Calculated properties

When Cd2SSe (Cm) ([100], [010] shear strain component = +3%) is calculated with HSE06@PBE, the calculated electronic band gap is 1.56 eV. We ran HSE06@PBE on the tin tungsten oxide SnWO5 (I4mm) and found that its calculated electronic band gap is 3.81 eV. We ran PBE0@PBE on SrSnO3 (R-3) and found that its calculated electronic band gap is 5.20 eV. Measurements on SrSnO3 (orthorhombic, Pnma) find an optical gap of 3.88 eV (powder, UV-Vis reflectance). When Li16Ta2N8O (R-3) is calculated with HSE06@PBE, the calculated electronic band gap is 4.49 eV. When TiSiC2 (P3m1) (on the lattice of HfSiC2) is calculated with DFT-PBE, the calculated electronic band gap is 0.58 eV. We ran DFT-HSE06 on Na2Li2TeSe3 (P3m1) (at 0.5 GPa) and found that its calculated electronic band gap is 0.88 eV. We ran mBJ on ZrO2 (P42/nmc) and found that its calculated electronic band gap is 4.96 eV. When ZrO2 (P42/nmc) is measured, the band gap is 5.8 eV (tetragonal). We ran DFT-HSE06 on copper(I) selenide (Pn-3m) (pressurized to 1.5 GPa) and found that its calculated electronic band gap is 2.90 eV. Experimentally, Cu2Se (phase not stated) at ambient pressure has a band gap of 1.2 eV (possibly direct). When CsInCl2 (Cmcm) is calculated with DFT-PBE, the calculated electronic band gap is 1.97 eV. We ran DFT-PBEsol on CsBr (P63/mmc) and found that its calculated electronic band gap is 4.16 eV. In experiments on CsBr (CsCl type, Pm-3m), the band gap is 7.3 eV (mostly low-temperature values). When AuSbSSe (Amm2) (pressurized to 0.5 GPa) is calculated with DFT-PBEsol, the calculated electronic band gap is 0.00 eV. When ilmenite-type magnesium metastannate (pressurized to 3 GPa) is calculated with HSE06@PBE, the calculated electronic band gap is 4.60 eV. Experiment gives MgSnO3 (phase not stated) an optical gap of 3.38 eV (film, direct allowed, spray-deposited from 1:1 Mg:Sn solution, annealed at 500 C, Tauc plot). We ran GW (G0W0 from PBE) on Sc2GaN3 (P-3m1) (on the lattice of Sc2InN3) and found that its calculated electronic band gap is 1.85 eV. When In2SeS (Pmn21) (-0.8% isotropic strain within the (001) plane) is calculated with DFT-PBE, the calculated electronic band gap is 1.18 eV. We ran B3LYP on Mg3STe2 (I-4m2) and found that its calculated electronic band gap is 3.33 eV. We ran HSE06@PBE on smithsonite (zinc carbonate) (under uniaxial strain of -3.6% in the [0001] direction) and found that its calculated electronic band gap is 5.96 eV.